DFT results

Within optB88-vdW//r2SCAN+rVV10, the reaction Hf(NMe2)4 → Hf(NMe2)3* + NMe2* (Hf(NMe2)4 = tetrakis(dimethylamido)hafnium) at a full inhibitor layer of acetylacetone (enol) (bound by Hacac → C5H7O2* + ½ H2; 3.3 per nm²), less one molecule per cell, on clean Mo(110) (1.54 nm² surface unit cell) (remark: not checked against measurements) is found to have an energy change of reaction from isolated reactants to adsorbed products of -0.92 eV.
The etch step *RuF4 + *F → RuF5(g) (the Ru is an adatom, and takes F from the terrace) on (0001) surface of ruthenium carrying 4.0 F per nm² on the terrace (surface unit cell of 1.01 nm²) was studied in RPBE//r2SCAN+rVV10 (remark: not checked against measurements; the initial surface has a lower form), where its energy change of the surface reaction up to the adsorbed products, without desorption equals 0.16 eV and its reaction energy, final state the adsorbed product in its most stable form found equals 0.06 eV.